First-principles data

crystal, symmetry, case, method, remark, result
Fe ad-cluster of 6 atoms on Ag(111), -, "lowest-energy structure found, unreacted with the surface", r2SCAN+rVV10, this method missed its lab check, "energy per atom to break the cluster up completely into isolated adatoms on the surface 0.95 eV; dissociation energy for loss of one atom as an isolated adatom 1.13 eV; energy per atom above the bulk-metal reference 1.51 eV; E_bind per atom, free-atom reference (positive = stable) 3.37 eV; energy cost of dividing into two surface-bound clusters with 4 and 2 atoms 2.20 eV; energy cost of dividing into two surface-bound clusters with 3 and 3 atoms 1.83 eV"
"amorphous mixed oxide of indium, gallium and zinc in the atomic proportions 5:1:3", -, "O atom (bonded to 2 In and 2 Zn; 3.18 Å from the defect) at an O vacancy (charge +2; the missing O was bonded to 2 In and 2 Zn; nearest metals Zn at 2.4 Å, In at 2.6 Å, Zn at 2.6 Å, In at 2.7 Å and In at 3.3 Å)", HSE06 on r2SCAN geometries, such values missed their lab check; a learned potential made the glass; includes a lasting rearrangement of the glass, electric quadrupole coupling constant C_Q of the O-17 nucleus -2.35 MHz
reaction Mo((CH3)3CN)2Cl2* + Al* → Mo((CH3)3CN)2Cl* + AlCl* on Mo(110) precovered with 14.3 Al per nm², -, A = 1.75 nm², RPBE//rev-vdW-DF2, an adsorbed state may be short-lived; it may split as it lands, activation barrier with respect to the separately adsorbed reactants 0.37 eV
adsorbate-free m-WO₃(001), -, "etch step Br2(g) → Br (on 1 O) + Br (on 1 W) (Br2 breaking its Br-Br bond), cell area 1.08 nm²", transition-state theory on HSE06-D3(BJ)//r2SCAN+rVV10, not checked against measurements, "base-10 logarithm of the forward rate per unoccupied site in s⁻¹, from the gas at 1 Torr, 25 °C -22.4; base-10 logarithm of the forward rate per unoccupied site in s⁻¹, from the gas at 1 Torr, 250 °C -12.2; base-10 logarithm of the forward rate per unoccupied site in s⁻¹, from the gas at 1 Torr, 600 °C -6.6; log10 k (k in s⁻¹) at 25 °C, starting from the adsorbed state -21.6; log10 k (k in s⁻¹) at 250 °C, starting from the adsorbed state -7.3; log10 k (k in s⁻¹) at 600 °C, starting from the adsorbed state 0.3"
bare Ta(110), -, "ordered monolayer of the thiol C18H38S (R-SH → RS* + ½ H2, R = octadecyl), 4.35 molecules per nm², 1 per cell", optB88-vdW on rev-vdW-DF2 geometries, not checked against measurements, energy change per molecule on reaction of the gas with the uncoated surface (negative if energy is released) -4.72 eV
prereaction complex for gas-phase formation of Ga(CH₃O)₃ and CH₄ from Ga(CH₃O)₂(CH₃) and CH₃OH by protonolysis, -, multiplicity: singlet, ωB97X-D3(BJ), -, r(H–C) for the bond made in the reaction 3.72 Å; Mayer bond index of the H-C bond that the reaction creates 0.00
Si₃H₈* + F* → SiH₃SiH₂SiH₂* + HF* on the Si-terminated HfSi(210) surface (b < c < a), -, -, harmonic transition-state theory on optB88-vdW//rev-vdW-DF2, "the same calculation in rev-vdW-DF2 missed its lab check on barriers; an adsorbate has partly split; the barrier may be too low, as DFT didn't follow the whole path", "lg(kf/s⁻¹) at 200 °C, site-normalised, unit coverages -6.1; lg(kf/s⁻¹) at 300 °C, site-normalised, unit coverages -2.7; lg(kf/s⁻¹) at 400 °C, site-normalised, unit coverages -0.4; log10 kb (s⁻¹ per site, unit coverages) at 300 °C 8.0"
wurtzite zinc(II) oxide, -, "(V_O + Ga_Zn) complex, total magnetization (μB): 1 for q = +2, 0 for q = +1", r2SCAN meta-GGA, "one charge is never the lowest (negative U); the pair isn't bound at some charges; one charge would lose its carrier to a band; such barriers missed their lab check, and real ones can be far lower", "electron capture barrier Eb (classical, CCD, initial charge state q = +2) 0.04 eV; classical activation energy for hole capture at charge +1, from the CC diagram 0.27 eV"
gas-phase oxidative addition of Si₂H₆ to Cu(acac) to form Cu(SiH₃)₂(acac), -, acac: acetylacetonate, r2SCAN-D4//ωB97X-D3(BJ), the same calculation in ωB97M-V missed its lab check on activation energies, ΔH‡(298 K) relative to separated reactants on the singlet surface -116.7 kJ mol⁻¹
"amorphous mixed oxide of indium, gallium and zinc in the atomic proportions 2:1:3", -, "O atom (of a hydroxyl; neighbours Zn at 2.10 Å (which has 4 O), In at 2.24 Å (6 O), In at 2.30 Å (6 O); H at 0.984 Å; 0.98 Å from the defect) at interstitial H (charge +1; as a hydroxyl; nearest metals Zn at 2.4 Å, Zn at 2.4 Å, In at 2.5 Å, In at 2.6 Å and In at 2.7 Å)", r2SCAN with half a core hole, such values missed their lab check; a learned potential made the glass, O K-edge onset energy relative to that of the same atom in the defect-free cell 2.01 eV; E_centroid(with defect) − E_centroid(without defect) for the same atom's O K-edge absorption 1.33 eV
Ni3Si, Pm-3m, "Br migration by the interstitial mechanism, at rest Br takes a site of Si and pushes that atom out", r2SCAN+rVV10 on rescaled r2SCAN geometries, "not checked against measurements; the small cell strains the interstitial, raising its energy; the small cell strains the saddle, raising its energy; reaching this path from the most stable site may cost more", migration barrier for 3D diffusion without ZPE correction 0.75 eV; migration energy Em for three-dimensional diffusion including r2SCAN ZPE 0.75 eV
amorphous In-Ga oxide (In:Ga = 2:1), -, "11 O atoms (those within 4 Å of the defect) at an O vacancy (charge +2; the missing O was bonded to 4 In; nearest metals In at 2.1 Å, In at 2.2 Å, In at 2.4 Å, In at 2.7 Å and In at 3.2 Å)", r2SCAN meta-GGA, "not checked against measurements; a learned potential made the glass; without the cell's charged background, about 0.2 eV higher per unit of positive charge", average initial-state O 1s BE shift vs. the same atoms in the defect-free cell 0.15 eV